Calculated properties

Calculations on an extra Br atom in amorphous Ta2N (mean over cells) with DFT (r2SCAN) (remark: not checked against measurements; a cell of the glass isn't fully settled; the settled glass's own saddles weren't calculated, which makes the barrier unsure; an unconverged hop may be higher; a learned potential made the glass) yield a ΔZPE of the permeation activation energy, from gas-phase Br2 of 0.02 eV.

With RPBE on rescaled r2SCAN geometries, we obtain for a pair of substitutional tantalum (replacing niobium) and interstitial oxygen atoms in Nb [Im-3m] (108-site cell, d_pair = 3.69 Å, 2 host neighbors in common, CN(O–Nb) = 6) (remark: not checked against measurements) an Eb (positive if bound) of 0.000 eV.

With rev-vdW-DF2, we obtain for NiCl adsorbed on the Cl-precovered (7.5 nm⁻²), Al/Ni-terminated NiAl(110) surface (lateral cell area: 0.94 nm²) a d_min(Ni_ads-Ni_surf) of 2.27 Å, a shortest Ni–Al bond length between adsorbate and surface of 2.32 Å and an intra-adsorbate Ni–Cl bond length of 2.07 Å.

Calculations on a S atom occupying an O lattice site (S_O) in monoclinic ZrO2 [P2_1/c] (charge -1, spin 1/2, on the O site with 3 Zr at a mean 2.09 Å, about C1 symmetry, nucleus: Zr with 7 O at 2.03 to 2.32 Å, 4.0 Å from the atom with the most spin) with DD-PBE0 on HSE06 geometries (remark: hardly checked against measurements for such a metal; the orbital term is left out, and may be large; the isotropic part lacks core polarization) yield an anisotropic component (A∥ − A_iso)/2 of the ⁹¹Zr hyperfine tensor of 0.92 MHz.

With r2SCAN+rVV10//rev-vdW-DF2, we obtain for the conversion of Mo(NH2)Br3* and H* to Mo(NH2)Br2* and HBr* on the mixed Mo–N termination of β-Mo2N(001) (remark: this method puts whole depositions too far uphill; may include the slab's own magnetism) a reaction energy relative to isolated adsorbed species, without coadsorbate interactions of 2.57 eV.

With CCSD(T)//ωB97X-D3(BJ), we obtain for the gas-phase dissociative electron attachment e⁻ + Hdmamp → CH3C(CH2)(CH3)OH⁻ + NMe2 (parent molecule: 1-dimethylamino-2-methyl-2-propanol) (remark: not checked against measurements) a thermodynamic energy threshold E_thr at 0 K of 2.75 eV.

Calculations on a single F atom inserted into amorphous Ta75Si25 (one cell, most stable site, distances to neighboring Ta atoms 2.18, 2.18, 2.23 and 2.25 Å, without ZPE correction) with PBEsol on rescaled r2SCAN geometries (remark: not checked against measurements; a learned potential made the glass) yield a solution energy E_sol at the lowest-energy site (per atom, referenced to F2 gas) of -2.12 eV.

Calculations on SiH2I2* → SiH2I* + I* over Si-terminated tetragonal MoSi2(112) in the presence of 2.4 (CH3)3CN per nm² (lateral cell area: 1.65 nm²) with RPBE//rev-vdW-DF2 (remark: not checked against measurements) yield a reaction energy relative to isolated adsorbed species, without coadsorbate interactions of 0.23 eV.

With DFT (PBEsol), we obtain for the band of the wag of H bonded to Mo and Si (one mode per cell) at the reacting site after the step SiH4 → SiH3* + H* on clean Mo(110) (A_cell = 1.1 nm²) (remark: such values missed their lab check in r2SCAN+rVV10; the product may have lower forms) a harmonic vibrational frequency of 263 cm-1.

Calculations on an O atom (bonded to 1 In and 3 Ga; to 1 In and 2 Ga without the defect; 2.57 Å from the defect) at interstitial H (charge -1; as H on metal; nearest metals Ga at 1.5 Å, Ga at 2.3 Å, Ga at 2.9 Å, Ga at 3.3 Å and In at 3.4 Å) in amorphous InGaO_x (In/Ga = 1/5) with DFT (r2SCAN) (remark: such values missed their lab check; a learned potential made the glass; usually not the lowest form at this charge) yield a ¹⁷O NMR quadrupolar coupling parameter C_Q of 4.48 MHz and an EFG asymmetry parameter η of 0.08.

With one-shot HSE06 on r2SCAN+rVV10 orbitals and geometries, we obtain for a free-standing Hf0.5Zr0.5O2 slab (parent phase: polar orthorhombic Pca21, orientation: (011), cation layers: 8) (clean slab, biaxial strain of -3%, polar axis along c, alternating Hf/Zr layers) (remark: not checked against measurements; it may have no barrier to the lower form; only metastable; the k-mesh can miss a band edge) an EA (bulk band edge, positive polar face) of 1.49 eV and an EA (bulk band edge, negative polar face) of 2.95 eV.

With DFT (r2SCAN), we obtain for wurtzite GaN doped with 16.7% In on the cation sites ((0001)-oriented film at 0% epitaxial strain, biaxial, one Ga40In8N48 special quasirandom structure, uniform switching through the hexagonal layered (h-BN-type) phase) (remark: the same calculation in r2SCAN+rVV10 missed its lab check; real films switch at far lower fields) an intrinsic Ec from the steepest slope of the path (forward) of 43.4 MV/cm and an Ec (intrinsic, max. path slope, backward) of 43.4 MV/cm.

Calculations on the recoil ejection of CuN from the surface of initially bare Cu(111), then modified (added N: 6.1 per nm²) (kick along the outward normal to the group CuN as a whole with ligands that it shared with its neighbours, which has 5 Cu-Cu, 1 Cu-N and 3 N-Cu bonds to the surface and whose Cu is outermost, 0.66 nm² cell at 0 K) with DFT (r2SCAN) yield an average Cu–Cu bond distance to the substrate before the kick of 2.57 Å, a pre-recoil Cu–N bond distance between the kicked species and the surface of 1.86 Å, a ⟨d(N-Cu)⟩ to the surface before the kick of 1.87 Å, a Cu–N distance inside the group before the recoil kick of 1.85 Å, a summed Bader atomic charges of the moiety before the momentum kick of -0.53 e and a Bader charge on the kicked Cu atom before the kick of 0.55 e.

With RPBE//r2SCAN+rVV10, we obtain for a neutral N atom on Si's site in Si(001)-2x1:Cl (lateral cell area of 2.36 nm²) (remark: r2SCAN+rVV10 missed its lab check; includes a rearrangement of the surface; other bonds change too; the dopant has lost some of that site's bonds) a segregation energy from the ninth to the top atomic layer, negative if favourable of -0.61 eV.

With DD-PBE0 on HSE06 geometries, we obtain for interstitial Si (Si_i) in 3C-SiC (3C polytype, charge +3, spin 1/2, about C3v symmetry, nucleus: Si with 4 C at 1.81 to 2.00 Å and 1 Si at 2.38 Å, 2.38 Å from the atom with the most spin, mean of 3 alike) (remark: the cell is far too small for this state; the isotropic part lacks core polarization) an isotropic ²⁹Si hyperfine parameter A_iso of -1.33 MHz and an axial component b of the ²⁹Si hyperfine tensor (A∥ = a + 2b) of -0.42 MHz.

Calculations on gaseous MoO2Cl2(thf) (name: dichlorodioxo(tetrahydrofuran)molybdenum) with ωB97M-V//ωB97X-D3(BJ) yield a molybdenum 4d content of the orbital containing the added electron in the fragmented negative ion of 60 %, a chlorine 3p content of the orbital containing the added electron in the fragmented negative ion of 17 %, an oxygen 2p content of the orbital containing the added electron in the fragmented negative ion of 16 %, a fraction of the fragmented anion's excess-electron orbital lying outside the occupied free-atom shells of 5 % and a ⟨r²⟩^(1/2) of the extra electron's orbital in the dissociated anion of 1.6 Å.

Calculations on a single Cl adatom on monolayer h-BN with transition-state theory on HSE06//r2SCAN+rVV10 with r2SCAN+rVV10's prefactor (remark: the same calculation in r2SCAN+rVV10 missed its lab check on barriers) yield a rate constant k_hop(25 °C) per path, easiest direction of 1e+08 s⁻¹, a rate constant k_hop(100 °C) per path, easiest direction of 8e+08 s⁻¹, a rate constant k_hop(250 °C) per path, easiest direction of 8.5e+09 s⁻¹ and a rate constant k_hop(400 °C) per path, easiest direction of 3.2e+10 s⁻¹.

Calculations on an O atom (bonded to 1 Ga and 3 Zn; 3.29 Å from the defect) at an O vacancy (charge +2; the missing O was bonded to 2 Ga and 2 Zn; nearest metals Zn at 2.1 Å, Ga at 2.2 Å, Ga at 2.5 Å, Zn at 2.6 Å and Zn at 3.1 Å) in amorphous GaZnO_x (Ga/Zn = 1/2) with HSE06 on r2SCAN geometries (remark: such values missed their lab check; a learned potential made the glass; includes a lasting rearrangement of the glass) yield a ¹⁷O NMR quadrupolar coupling parameter C_Q of 3.19 MHz.

Calculations on a Cl atom (bonded to Sn; one of 2 alike) of intact adsorbed SnCl4 on bare CoSi2(111), ending in a Si-Co-Si trilayer (coverage 0.91 per nm²) with r2SCAN ΔSCF on r2SCAN+rVV10 geometries (remark: not checked against measurements; partly dissociated, with a bond stretched by over 18%; at best metastable, as a reacted form is lower) yield a ΔBE(Cl 2p3/2) vs. Cl bonded to Sn in SnCl4(g) (adsorbate-free surface work function Φ added) of -2.94 eV, a Cl 2p3/2 BE shift, initial-state part (adsorbate-free surface WF added, reference: Cl bonded to Sn in gas-phase SnCl4) of -0.59 eV and an electronic relaxation part of the work-function-corrected chlorine 2p3/2 XPS shift vs. Cl attached to Sn in SnCl4 vapour (Φ of the adsorbate-free surface added) of -2.35 eV.

Calculations on the [WO2Cl(OH)(H2O)2]/[WOCl(OH)3(H2O)]⁻ redox pair in water with PBE0-D3(BJ)/SMD//B3LYP-D4 with no outer waters and a literature proton hydration energy (remark: the same calculation in ωB97M-V/SMD missed its lab check; the method's mean absolute error on like measurements is 0.38 V) yield a standard reduction potential vs. SHE of -0.50 V.

With LAK on r2SCAN geometries, we obtain for an O atom (bonded to 1 In and 2 Zn; to 1 In and 3 Zn without the defect; 3.09 Å from the defect) at an O vacancy (charge 0; the missing O was bonded to 1 In and 3 Zn; nearest metals Zn at 1.7 Å, Zn at 1.7 Å, Zn at 1.7 Å, In at 2.5 Å and In at 3.4 Å) in amorphous InZnO_x (In/Zn = 1/5) (remark: such values missed their lab check; a learned potential made the glass; the sign means little, as η is near 1) a ¹⁷O NMR quadrupolar coupling parameter C_Q of 3.73 MHz.

Calculations on the gas-phase abstraction Rh(EtCp)(cod) + OH → Rh(cyclo[C(CHCH3)CHCHCHCH])(cod) + H2O (cod: 1,5-cyclooctadiene) with ωB97M-V//ωB97X-D3(BJ) (remark: this method missed its lab check on transition metals' reaction enthalpies) yield a ΔHr(T = 298 K) of -117.2 kJ mol⁻¹, a ΔGr at 1 bar and 100 °C of -123.8 kJ mol⁻¹, a ΔGr at 1 bar and 200 °C of -125.4 kJ mol⁻¹, a ΔGr at 1 bar and 300 °C of -127.1 kJ mol⁻¹ and a ΔGr at 1 bar and 400 °C of -128.8 kJ mol⁻¹.

With r2SCAN+rVV10, we obtain for the reaction P=O + H2 → P(H)-OH of one molecule with one P=O bond in Si28B6P4O75 model of BPSG with three B and two P for every 14 Si (at one 1.46 Å bond picked as typical, with the attacked P bonded to 4 O, and the double bond's O to 1 P, with the molecule beside it, before it reacts) (remark: the glass is a bond-switching model) a partial charge of the attacked phosphorus from Bader analysis of 3.76 e, a Bader charge on the O atom of the double bond of -1.46 e, an AIM charge on the attacking hydrogen atom from the reactant molecule of -0.03 e and a QTAIM charge of the transferred H atom of 0.04 e.

With PBEsol on r2SCAN geometries, we obtain for a single interstitial Rh atom in a-Hf2Si2O5N2 (midgap Fermi level) (remark: not checked against measurements; a learned potential made the glass) a preferred charge state of 1 e.